DFT results

r2SCAN with semicore states predicts that an In atom (bonded to 5 O at 2.10 to 2.17 Å) in amorphous InGaZnO4 of low density (5.53 g/cm³) (defect-free, quenched sample 2) (remark: such values missed their lab check, which had only other elements; a learned potential made the glass; the sign means little, as η is near 1) has a quadrupole coupling constant C_Q of ¹¹⁵In of 241 MHz.